hybrid DFT (HSE06) run on tetrataenite (NiFe), neutral interstitial oxygen atom, 32-atom supercell finished: total magnetization of the cell = 59.43 μB, highest spin moment of any atom = 3.286 μB
rVV10 run on graphite (C) [P6_3/mmc], neutral interstitial fluorine atom, 36-atom supercell (remark: doubtful: the moment doesn't fit the electron count, so bands are partly filled on this k-mesh) finished: total magnetization of the cell = 0.556 μB, highest spin moment of any atom = 0.058 μB